Simulation summary

r²SCAN ΔSCF run on monoclinic HfO2(010) between TiN(001) electrodes with 3.7 more O per nm², Ti atom (bonded to 1 H at 1.97 Å and 5 N at 2.02 to 2.17 Å; bonded to the added H; 4.1 Å into the electrode from the electrode's outer plane) at interstitial H (2.7 Å into the electrode from the electrode's outer plane) in a stack (remark: atoms' shifts narrowly missed their lab check; one small model of the interface) finished: Ti 2p binding energy shift with respect to the same atom without the defect = -0.18 eV